Simulation summary

GaAlSb2 [P-4m2], Cr on Al's site, an ordered alloy / r2SCAN+rVV10 / Cr–Sb nearest-neighbour bond length for charge 0 2.64 Å / distance of the Cr atom from the lattice site, charge 0 0.08 Å / Cr–Sb nearest-neighbour bond length for charge -1 2.65 Å / distance of the Cr atom from the lattice site, charge -1 0.04 Å / Cr–Sb nearest-neighbour bond length for charge -2 2.65 Å / distance of the Cr atom from the lattice site, charge -2 0.01 Å